At the r²SCAN+SOC level, a (110)-oriented tetragonal CdF2 surface in No. 136 (18.1-Å-thick slab) shows a surface formation energy of 0.52 J m⁻².
According to MACE-MPA-0 (machine-learned potential), orthorhombic Ba2Cu3O5 in No. 65 (remark: without LO-TO splitting) has a highest phonon wavenumber at q = 0 (without LO–TO splitting) of 515 cm^-1.
According to rVV10, a freestanding sheet of orthorhombic WReSSe3 in No. 31 (1L) (remark: doubtful: the cells may differ in a second way, such as a distortion that only some of them made, so their differences needn't come from the stated change) has a vacuum work function of 4.52 eV.
According to r²SCAN+SOC, Ga on the Cd site (Ga_Cd) (site 1 of 3) in triclinic Cd3HgZnS5 in No. 1 (1 of 9 replaced) has a ΔE_sub of 0.84 eV.
According to MS0, hexagonal Ta3AlB8 in No. 191 has an electronic DOS in a window of about ±0.4 eV centered on the Fermi energy of 0.234 states/eV per atom.
According to HSE06, W substituting for Ti (6-fold site) in Ti10CuSb5 in C2 (1 in 20) has an electronic DOS in a window of about ±0.4 eV centered on the Fermi energy of 0.541 states/eV per atom.
According to optB88-vdW, Re on the Ru site (Re_Ru) in monoclinic NaLa2RuO6 in No. 14 (1 of 4 replaced) (remark: not the ground state; doubtful: it includes the strain energy of another functional's geometry) has a ΔE_sub of -2.50 eV.
At the r2SCAN level, Ag on the Pt site (Ag_Pt) in rhombohedral Nb2Mn3Pt in No. 166 (1 of 4 replaced) shows a lattice parameter a of 4.741 Å, a unit cell dimension c of 12.82 Å, a ⟨dNN⟩ (dopant site, 12-fold coordination) of 2.686 Å and a volumetric strain based on volume per atom of 0.358 %.
According to PBEsol, CaZn2AlSi in I-4m2 has an electronic DOS in a window of about ±0.4 eV centered on the Fermi energy of 0.226 states/eV per atom.
At the r2SCAN level, a (10-10)-oriented hexagonal Mg3Pt2PdGa3 surface in No. 189 (12.0-Å-thick slab) shows a surface formation energy of 1.30 J m⁻².
At the r2SCAN level, triclinic InGa4N5 in No. 1 shows a lattice parameter a of 3.247 Å, a cell parameter along the b axis of 5.636 Å, a unit cell dimension c of 7.291 Å, a mass density of 6.318 g/cm³, a mean nearest-neighbour distance of 1.966 Å and a Ga–neighbour distance averaged over the 4 closest atoms of 1.961 Å.
According to PET-OMAD-S (machine-learned potential), a (110)-oriented half-Heusler CaAuBi surface (19.4-Å-thick slab) has a surface formation energy of 0.69 J m⁻².